First-principles data

The Ca_La defect in beta-LaS₃Yb (1/6 substitution) was studied in GGA-PBEsol, where its average DOS within approximately ±0.4 eV of the Fermi level equals 3.055 states/eV per atom.
Within LDA, tetragonal B₂Mo₃ in P4/mbm is found to have an average DOS within approximately ±0.4 eV of the Fermi level of 0.530 states/eV per atom.
Within rMS-RPBEl, PtCuZn3Sn2 in P63/mmc is found to have an average DOS within approximately ±0.4 eV of the Fermi level of 0.260 states/eV per atom.
Within GGA-PBEsol, Hf3Zr2C3N2 in Cm (remark: doubtful: the k-mesh, or the interpolation on it, may be too coarse) is found to have an average DOS within approximately ±0.4 eV of the Fermi level of 0.222 states/eV per atom.
rhombohedral Cr₃Ge₂Mo₃ in R32 was studied in r²SCAN, where its average DOS within approximately ±0.4 eV of the Fermi level equals 0.645 states/eV per atom.
AgS2 in Pa-3 was studied in HSE03, where its average DOS within approximately ±0.4 eV of the Fermi level equals 0.398 states/eV per atom.
Within GGA-PBEsol, In substituting for Ta in L12 TaRh3 in Pm-3m (1 in 8) is found to have an average DOS within approximately ±0.4 eV of the Fermi level of 0.679 states/eV per atom.
The In_Al defect in orthorhombic AlAu in Cmcm (1/12 substitution) was studied in HSE06 (remark: doubtful), where its average DOS within approximately ±0.4 eV of the Fermi level equals 0.219 states/eV per atom.
Within GGA-PBEsol, a neutral Ir vacancy (site 4 of 4) in Nb2Ir9Rh in P4/mmm (48-atom cell) is found to have an average DOS within approximately ±0.4 eV of the Fermi level of 0.811 states/eV per atom.
The Rhᵢ⁰ defect in tetragonal In₅Rh in I4/mcm (24 atoms/cell) was studied in HISS, where its average DOS within approximately ±0.4 eV of the Fermi level equals 0.288 states/eV per atom.
A neutral Nb vacancy (site 2 of 2) in ZrNb2N3 in R32 (48-atom cell) was studied in MS-B86bl, where its average DOS within approximately ±0.4 eV of the Fermi level equals 0.311 states/eV per atom.
Within r²SCAN+rVV10, the Cu_Zn defect (8-fold site) in orthorhombic Ca₅Zn₃ in Fmmm (1/12 substitution) is found to have an average DOS within approximately ±0.4 eV of the Fermi level of 0.792 states/eV per atom.
A neutral Mo vacancy (next to 4 S and 2 Se) in TiMo3S7Se in Pm (24-atom cell) was studied in GFN1-xTB (tight binding) (remark: doubtful: it relaxed to a cell whose proportions differ from the given one's by over 8%), where its average DOS within approximately ±0.4 eV of the Fermi level equals 0.592 states/eV per atom.
The Co_Pt⁰ defect in orthorhombic Co₂Pt in Pnma (24 atoms/cell) was studied in r²SCAN+rVV10, where its average DOS within approximately ±0.4 eV of the Fermi level equals 0.838 states/eV per atom, its near-E_F spin polarization equals -70.36 %, its net spin magnetic moment per cell equals 35.66 μ_B and its max. atomic spin moment m_s equals 2.121 μ_B.
Within SCAN+rVV10, the As_S defect (next to 3 Nb) in orthorhombic MoNbS₂Se₂ in Imm2 (1/8 substitution) is found to have an average DOS within approximately ±0.4 eV of the Fermi level of 0.368 states/eV per atom.
P substituting for Se (4-fold site) in CuSe in Cmcm (1 in 18) was studied in MS-PBEl, where its average DOS within approximately ±0.4 eV of the Fermi level equals 0.429 states/eV per atom.
tetragonal Au₄GeSr₅ in P4/mmm was studied in rMS-RPBEl, where its average DOS within approximately ±0.4 eV of the Fermi level equals 0.554 states/eV per atom.
trigonal Bi₂NiPt in P3̄m1 was studied in BEEF-vdW, where its average DOS within approximately ±0.4 eV of the Fermi level equals 0.560 states/eV per atom.
The V_Mg⁰ defect in monoclinic Ba₃In₇Mg₂ in C2/m (36 atoms/cell) was studied in vdW-DF2, where its average DOS within approximately ±0.4 eV of the Fermi level equals 0.507 states/eV per atom.
Within HSE06, a neutral Ar interstitial in Sc2FeAl4Si2 in I4/mmm (36-atom cell) is found to have an average DOS within approximately ±0.4 eV of the Fermi level of 0.294 states/eV per atom.
The Mg_Ca defect in tetragonal CaNbPd₆ in P4/mmm (1/4 substitution) was studied in GGA-PBEsol, where its average DOS within approximately ±0.4 eV of the Fermi level equals 0.513 states/eV per atom.
Within v2-sregTM, a neutral Ag-on-Al antisite (12-fold site) in YAg4Al8 in C2/m (26-atom cell) is found to have an average DOS within approximately ±0.4 eV of the Fermi level of 0.276 states/eV per atom.
Bi substituting for Pt in CoPt3 in Pm-3m (1 in 24) was studied in HSE06, where its average DOS within approximately ±0.4 eV of the Fermi level equals 0.468 states/eV per atom, its near-E_F spin polarization equals 0.07 %, its net spin magnetic moment per cell equals 25.42 μ_B and its max. atomic spin moment m_s equals 2.499 μ_B.
cubic HfPdPtSc in F4̄3m was studied in optB86b-vdW, where its average DOS within approximately ±0.4 eV of the Fermi level equals 0.854 states/eV per atom.